| crystal | space group | case | method | remark | result |
|---|---|---|---|---|---|
| monoclinic zirconium(IV) oxide | - | La_Zr defect, most stable configuration of each charge state | r2SCAN | not checked against measurements | lowest principal value of the elastic dipole (positive if it expands the crystal) (charge -1, Fermi level at the valence band top) 11.0 eV; middle principal value of the elastic dipole (positive if it expands the crystal) (charge -1, Fermi level at the valence band top) 18.4 eV; highest principal value of the elastic dipole (positive if it expands the crystal) (charge -1, Fermi level at the valence band top) 23.1 eV |
| L12 Al3Sc | Pm-3m | Be on Al's site | PBEsol | not checked against measurements | lowest principal value of the elastic dipole (positive if it expands the crystal) -3.3 eV; middle principal value of the elastic dipole (positive if it expands the crystal) -3.3 eV; highest principal value of the elastic dipole (positive if it expands the crystal) -3.2 eV |
| zinc-blende ZnS | F-43m | vacancy of Zn next to a vacancy of Zn, in its lowest form at each charge | r2SCAN | not checked against measurements | lowest principal value of the elastic dipole (positive if it expands the crystal) (charge -2, Fermi level at the valence band top) -10.0 eV; middle principal value of the elastic dipole (positive if it expands the crystal) (charge -2, Fermi level at the valence band top) -3.4 eV; highest principal value of the elastic dipole (positive if it expands the crystal) (charge -2, Fermi level at the valence band top) -2.3 eV |
| hexagonal La2O3 | P-3m1 | interstitial Ga, in the lowest form on its migration path | DD-r²SCAN | a rival form or path lies close; not checked against measurements | lowest principal value of the elastic dipole (positive if it expands the crystal) (charge +1, Fermi level at the valence band top) 8.7 eV; middle principal value of the elastic dipole (positive if it expands the crystal) (charge +1, Fermi level at the valence band top) 9.1 eV; highest principal value of the elastic dipole (positive if it expands the crystal) (charge +1, Fermi level at the valence band top) 17.9 eV |
| diamond (carbon) | - | N_C–C_i, most stable configuration of each charge state | DD-r²SCAN | - | lowest principal value of the elastic dipole (positive if it expands the crystal) (charge +1, Fermi level at the valence band top) 10.2 eV; middle principal value of the elastic dipole (positive if it expands the crystal) (charge +1, Fermi level at the valence band top) 18.6 eV; highest principal value of the elastic dipole (positive if it expands the crystal) (charge +1, Fermi level at the valence band top) 57.3 eV |
| InGaZnO4 | P2/m | vacancy of In next to interstitial H, with its cations ordered, in its lowest form at each charge | DD-r²SCAN | the supercell may bias an open shell's anisotropy; not checked against measurements | lowest principal value of the elastic dipole (positive if it expands the crystal) (charge -1, Fermi level at the valence band top) -2.3 eV; middle principal value of the elastic dipole (positive if it expands the crystal) (charge -1, Fermi level at the valence band top) 2.6 eV; highest principal value of the elastic dipole (positive if it expands the crystal) (charge -1, Fermi level at the valence band top) 3.1 eV |
| α-gallium mononitride | - | P_i defect, in the lowest-energy configuration along its migration path | HSE06 | not checked against measurements | lowest principal value of the elastic dipole (positive if it expands the crystal) (charge +3, Fermi level at the valence band top) 21.0 eV; middle principal value of the elastic dipole (positive if it expands the crystal) (charge +3, Fermi level at the valence band top) 21.0 eV; highest principal value of the elastic dipole (positive if it expands the crystal) (charge +3, Fermi level at the valence band top) 29.5 eV |
| w-aluminium nitride | - | Ge_Al–v_N, most stable configuration of each charge state | HSE06 | not checked against measurements | lowest principal value of the elastic dipole (positive if it expands the crystal) (charge 0) -5.1 eV; middle principal value of the elastic dipole (positive if it expands the crystal) (charge 0) -5.1 eV; highest principal value of the elastic dipole (positive if it expands the crystal) (charge 0) 14.1 eV |
| diamond cubic elemental silicon | Fd-3m | Au_i defect, most stable configuration of each charge state | DD-r²SCAN | - | lowest principal value of the elastic dipole (positive if it expands the crystal) (charge +1, Fermi level at the valence band top) 9.2 eV; middle principal value of the elastic dipole (positive if it expands the crystal) (charge +1, Fermi level at the valence band top) 12.5 eV; highest principal value of the elastic dipole (positive if it expands the crystal) (charge +1, Fermi level at the valence band top) 12.5 eV |
| corundum (aluminum(III) oxide) | - | Si_Al–v_O, most stable configuration of each charge state | r2SCAN | not checked against measurements | lowest principal value of the elastic dipole (positive if it expands the crystal) (charge +1, Fermi level at the valence band top) -9.3 eV; middle principal value of the elastic dipole (positive if it expands the crystal) (charge +1, Fermi level at the valence band top) -5.8 eV; highest principal value of the elastic dipole (positive if it expands the crystal) (charge +1, Fermi level at the valence band top) 1.6 eV |
| MnP-type NiSi | Pnma | Sc on Ni's site | RPBE | not checked against measurements | lowest principal value of the elastic dipole (positive if it expands the crystal) 12.8 eV; middle principal value of the elastic dipole (positive if it expands the crystal) 13.5 eV; highest principal value of the elastic dipole (positive if it expands the crystal) 15.2 eV |
| monoclinic HfO2 | P21/c | interstitial N next to interstitial N, in its lowest form at each charge | HSE06 | not checked against measurements | lowest principal value of the elastic dipole (positive if it expands the crystal) (charge +4, Fermi level at the valence band top) 13.1 eV; middle principal value of the elastic dipole (positive if it expands the crystal) (charge +4, Fermi level at the valence band top) 16.9 eV; highest principal value of the elastic dipole (positive if it expands the crystal) (charge +4, Fermi level at the valence band top) 25.3 eV |
| B20 cobalt monosilicide | P213 | W_Co defect | PBEsol | not checked against measurements | lowest principal value of the elastic dipole (positive if it expands the crystal) 15.8 eV; middle principal value of the elastic dipole (positive if it expands the crystal) 15.8 eV; highest principal value of the elastic dipole (positive if it expands the crystal) 16.1 eV |
| fcc Ir | Fm-3m | Mn on Ir's site next to a vacancy of Ir, in the lowest form on its migration path | PBEsol | a rival form or path lies close; this method missed its lab check | lowest principal value of the elastic dipole (positive if it expands the crystal) -17.8 eV; middle principal value of the elastic dipole (positive if it expands the crystal) -17.5 eV; highest principal value of the elastic dipole (positive if it expands the crystal) -16.6 eV |
| β-trisilicon tetranitride | - | O_N–v_N, in the lowest-energy configuration along its migration path | PBEsol | a rival form or path lies close; the pair may not be bound; not checked against measurements | lowest principal value of the elastic dipole (positive if it expands the crystal) (charge +2, Fermi level at the valence band top) -14.1 eV; middle principal value of the elastic dipole (positive if it expands the crystal) (charge +2, Fermi level at the valence band top) -4.6 eV; highest principal value of the elastic dipole (positive if it expands the crystal) (charge +2, Fermi level at the valence band top) 7.4 eV |
| bixbyite In2O3 | Ia-3 | Sn on In's site next to a vacancy of In, in the lowest form on its migration path | r2SCAN | a rival form or path lies close; not checked against measurements | lowest principal value of the elastic dipole (positive if it expands the crystal) (charge -2, Fermi level at the valence band top) 0.0 eV; middle principal value of the elastic dipole (positive if it expands the crystal) (charge -2, Fermi level at the valence band top) 1.9 eV; highest principal value of the elastic dipole (positive if it expands the crystal) (charge -2, Fermi level at the valence band top) 7.4 eV |